Calculated properties

Crystal  System  Method  Remark  Removal energy (at the easiest site found, with any ligands taken from the surface) [eV]
Ge(100)-(2×1), with one Cl on each dimer atom, after adsorbing 3.1 O per nm²  removal of one surface atom as GeO(g), 1.28 nm² cell  r2SCAN+rVV10  not checked against measurements; a rebuilt layer, which a real surface needn't reach; an upper bound  3.42